Computed values

La8As5P (I-4, #82) / AM05 / electronic DOS in a window of about ±0.4 eV centered on the Fermi energy: 0.859 states/eV per atom
Mn2PtNi5 (Pbam, #55) / WC / electronic DOS in a window of about ±0.4 eV centered on the Fermi energy: 1.063 states/eV per atom / spin polarisation of the electronic states near the Fermi level: 13.03 % / maximum local spin moment: 3.124 μ_B
Y3ZnAl2 (P-3m1, #164) / rSCAN (remark: doubtful: it includes the strain energy of another functional's geometry) / formation energy: -0.47 eV per atom
Mg2STe (I-42d, #122) / HSE06 / atomic volume: 27.7 Å3/atom
Nb3In (P4/mmm), (110) surface, 12.0 Å film / HSE06 / calculated energy band gap: 0.00 eV [experimental value: bulk Nb3In (Pm-3n): band gap 0 eV (a metal, no gap)]
TlAsTe2 (R3m, #160), neutral vacant Tl site, 28-atom cell / r²SCAN / mean outward displacement of first-shell atoms from the defect site: -0.022 Å / maximum displacement of a host atom from its unrelaxed position: 0.244 Å
MoPt2 (Cmcm, #63), W substituting for Mo, 1 in 12 / LDA / electronic DOS in a window of about ±0.4 eV centered on the Fermi energy: 0.587 states/eV per atom
Cd5SSe4 (1 0 0) (I-4m2, #119), 8.5 Å film / optB86b-vdW (remark: doubtful: it includes the strain energy of another functional's geometry) / γ_surf: 0.44 J/m²
Sr2AuSb (Fm-3m), (110) surface, 11.0 Å film / HISS+SOC / electron affinity: 2.65 eV
MgY2Sc (1 1 0) (P4/mmm, #123), 7.4 Å film / LDA / electronic DOS in a window of about ±0.2 eV centered on the Fermi energy: 2.092 states/eV per atom
Hf3Zr3Al2C2 (Cm) / r²SCAN / formation energy: -0.71 eV per atom
La2AgAs (Cmcm) / PET-MAD-S 1.6 (machine-learned potential) / atomic volume: 30.2 Å3/atom
Rh2Ni3, (0001) film, about 10 Å thick ({111} on the underlying cubic axes), with Pt for the outermost Ni / PBEsol / calculated energy band gap: 0.00 eV
TiNb2Mo (1 1 0) (Fm-3m, #225), 6.8 Å film / HSE06 / vacuum work function: 4.67 eV
Ti5Nb4 (Fmmm, #69) / LDA (VWN) / electronic DOS in a window of about ±0.4 eV centered on the Fermi energy: 1.692 states/eV per atom
Ti2As (0 0 1) (Pnma, #62), 4.1 Å film / r²SCAN / vacuum work function: 4.04 eV